Computed values

We ran rev-vdW-DF2 on the step WOF4* + H* -> WOF3* + HF* on Si-terminated tetragonal WSi2(112) at 7.2 H per nm² precoverage (1.24 nm² cell) (remark: this method missed its lab check on clean surfaces' barriers; the layer rearranges into a higher form than its reference, and a lower one may exist) and found that its activation energy relative to the separately adsorbed reactants is 1.41 eV. We ran r²SCAN+rVV10//rev-vdW-DF2 on the reaction NiH(tmeda)Cl* + H* → Ni(tmeda)Cl* + H2* on Al-terminated Ni2Al3(10-11) (tmeda: tetramethylethylenediamine) (remark: the same calculation in rev-vdW-DF2 missed its lab check) and found that its activation energy relative to the separately adsorbed reactants is 1.52 eV. When the reaction MoCp(CO)2(NO)* + O* → Mo(cyclo[CCHCHCHCH])(CO)2(NO)* + OH* on Mo(321) precovered with 10.8 O per nm² (1.67 nm² cell) is calculated with r²SCAN+rVV10//rev-vdW-DF2 (remark: the same calculation in rev-vdW-DF2 missed its lab check on clean surfaces' barriers), the activation energy relative to the separately adsorbed reactants is 2.96 eV. When the reaction RuCl2(CO)3* + B* → RuCl(CO)3* + BCl* on Ru(0001) precovered with 23.9 B per nm² (1.59 nm² cell) is calculated with rev-vdW-DF2 (remark: this method missed its lab check on clean surfaces' barriers; an adsorbed state may be short-lived; the barrier may be too high, as the path starts above the reactants' lowest state; the surface itself rearranges; the layer rearranges into a higher form than its reference, and a lower one may exist; the search may have missed a lower arrangement of the layer), the activation energy relative to the separately adsorbed reactants is 2.10 eV. We ran rev-vdW-DF2 on the reaction NiCl2* + SiH3* → NiCl* + SiH3Cl* on Ni/Si-terminated NiSi(010) (axes b < a < c) (remark: this method missed its lab check; a pose with a barely broken bond is lower) and found that its activation energy relative to the separately adsorbed reactants is 0.38 eV. We ran RPBE//rev-vdW-DF2 on the reaction Ru(acac)2(CO)2* + H* → Ru(acac)(CO)2* + Hacac* on Al-terminated RuAl(100) (Hacac: acetylacetone (enol), acac: acetylacetonate) (remark: the barrier may be too low, as DFT didn't follow the whole path; the barrier may be far too high, as the path may not begin at the reactant's lowest pose; only an estimate, as no saddle converged) and found that its activation energy relative to the separately adsorbed reactants is 1.92 eV. When the reaction TiBr4* + Al* → TiBr3* + AlBr* on Al-terminated γ-TiAl(110) precovered with 17.5 Al per nm² (1.37 nm² cell) is calculated with rev-vdW-DF2 (remark: this method missed its lab check on clean surfaces' barriers), the activation energy relative to the separately adsorbed reactants is 0.40 eV and the TS energy shift, covered minus clean surface, gas-referenced is 0.88 eV. When the elementary step Ir(CH2CHCH2)3* + O* ⟶ Ir(CH2CHCH2)2(CH2CHCH)* + OH* on O-precovered Ir(211) at 7.7 O per nm² (1.82 nm² cell) is calculated with optB88-vdW//rev-vdW-DF2 (remark: the same calculation in rev-vdW-DF2 missed its lab check on clean surfaces' barriers; a lower path, on which other bonds change too, may exist), the activation energy relative to the separately adsorbed reactants is 1.55 eV. When the elementary step SiBr(ads) + H(ads) → HBr(ads) + Si(ads) on W(110) is calculated with RPBE//rev-vdW-DF2 (remark: only an estimate, as no saddle converged), the activation energy relative to the separately adsorbed reactants is 2.26 eV. When the reaction TiI4* + Si* → TiI3* + SiI* on Si/Ti-terminated C54-TiSi2(131) (axes a < b < c) is calculated with RPBE//rev-vdW-DF2 (remark: a lower path, on which other bonds change too, may exist), the activation energy relative to the separately adsorbed reactants is 1.34 eV. We ran optB88-vdW//rev-vdW-DF2 on the reaction HfNF3* + H* → HfNF2* + HF* on the Hf/N-terminated HfN(100) surface (remark: the same calculation in rev-vdW-DF2 missed its lab check; a much lower path may exist; the saddle is mainly another motion than the bond's breaking; a reactant or product has no intact minimum) and found that its activation energy relative to the separately adsorbed reactants is 3.47 eV. We ran RPBE//rev-vdW-DF2 on the reaction Al(N(CH3)2)* + H* → Al* + HN(CH3)2* on Al-terminated NiAl(100) (remark: the saddle is only one stage's, and another may be higher; DFT didn't follow the whole path) and found that its activation energy relative to the separately adsorbed reactants is 1.03 eV. When the reaction CoCl2* + Al* → AlCl* + CoCl* on Al/Co-terminated CoAl(110) precovered with 14.3 Al per nm² (0.91 nm² cell) is calculated with rev-vdW-DF2 (remark: this method missed its lab check on clean surfaces' barriers; an adsorbed state may be short-lived; it may split as it lands; the barrier may be too low, as DFT didn't follow the whole path; DFT didn't follow the whole path), the activation energy relative to the separately adsorbed reactants is 0.06 eV. We ran r²SCAN+rVV10//rev-vdW-DF2 on the reaction TaH(NH2)Cp2* + H* → Ta(NH2)Cp2* + H2* on N-terminated ε-TaN(10-11) (remark: the same calculation in rev-vdW-DF2 missed its lab check; an adsorbate's ring lies on the surface, and has nearly left its metal; the path's real top is probably higher; only an estimate, as no saddle converged; a reactant or product has no intact minimum) and found that its activation energy relative to the separately adsorbed reactants is 1.67 eV. We ran r²SCAN+rVV10//rev-vdW-DF2 on the reaction CHCCCHCHO* + O* → CHCCCHCO* + OH* on the Rh(100) surface (remark: the same calculation in rev-vdW-DF2 missed its lab check) and found that its activation energy relative to the separately adsorbed reactants is 1.34 eV. When the Al(C2H5)2 + Ti(CH3)Cl3 → Al(C2H5)2Cl + Ti(CH3)Cl2 reaction with all species adsorbed on Al-terminated Al3Ti(110) is calculated with r²SCAN+rVV10//rev-vdW-DF2 (remark: the same calculation in rev-vdW-DF2 missed its lab check; may include the slab's own magnetism; further bonds break past the saddle), the activation energy relative to the separately adsorbed reactants is 0.53 eV. We ran r²SCAN+rVV10//rev-vdW-DF2 on the reaction Ni(iPr-amd)2* + H* → Ni(iPr-amd)* + HiPr-amd* on Si-terminated NiSi2(111) (HiPr-amd: N,N'-diisopropylacetamidine, iPr-amd: N,N'-diisopropylacetamidinate) (remark: the same calculation in rev-vdW-DF2 missed its lab check; the path may rise further; only an estimate, as no saddle converged) and found that its activation energy relative to the separately adsorbed reactants is 1.61 eV. We ran RPBE//rev-vdW-DF2 on AlH3F* + ZrF3* → ZrHF3* + AlH2F* on the Al-terminated D023 ZrAl3(110) surface and found that its activation energy relative to the separately adsorbed reactants is 0.17 eV. We ran optB88-vdW//rev-vdW-DF2 on the reaction RhF6* + H* → RhF5* + HF* on Si-terminated MnP-type RhSi(011) (axes b < a < c) precovered with 12.6 H per nm² (1.58 nm² cell) (remark: the same calculation in rev-vdW-DF2 missed its lab check on clean surfaces' barriers; it may split as it lands; the layer rearranges into a higher form than its reference, and a lower one may exist; only an estimate, as no saddle converged) and found that its activation energy relative to the separately adsorbed reactants is 1.39 eV. We ran r²SCAN+rVV10//rev-vdW-DF2 on the reaction H2O* + O* → 2 OH* on Si-terminated HfSi(210) (axes b < c < a) (remark: the same calculation in rev-vdW-DF2 missed its lab check) and found that its activation energy relative to the separately adsorbed reactants is 0.51 eV. We ran optB88-vdW//rev-vdW-DF2 on the reaction H2O* + Cl* → HCl* + OH* on the Si/Ti-terminated Ti5Si3(0001) surface (remark: the same calculation in rev-vdW-DF2 missed its lab check; the program warned about an electronic state) and found that its activation energy relative to the separately adsorbed reactants is 1.25 eV. When the reaction Pt(C2H5)F5* + H* → PtF5* + C2H6* on the Pt(111) surface is calculated with RPBE//rev-vdW-DF2 (remark: only an estimate, as no saddle converged), the activation energy relative to the separately adsorbed reactants is 1.83 eV. When the Si3H8* + Cl* → SiH3SiH2SiH2* + HCl* step on Si-terminated TaSi2(10-12) bearing a Cl precoverage of 7.9 atoms per nm² (1.53 nm² cell) is calculated with rev-vdW-DF2 (remark: this method missed its lab check on clean surfaces' barriers; the surface itself rearranges; the layer rearranges into a lower form than its reference; an adsorbed state may be short-lived; it may split as it lands; the layer has a lower arrangement that the search missed; the barrier may be too high, as the path starts above the reactants' lowest state; the layer rearranges into a higher form than its reference, and a lower one may exist; may include a further rebuilding of the surface), the activation energy relative to the separately adsorbed reactants is 2.27 eV. When Al(N(CH3)2)3(ads) + CuCl(ads) → Al(N(CH3)2)3Cl(ads) + Cu(ads) on θ-CuAl2(101) with mixed Al/Cu termination is calculated with rev-vdW-DF2 (remark: this method missed its lab check; the surface itself rearranges), the activation energy relative to the separately adsorbed reactants is 1.18 eV.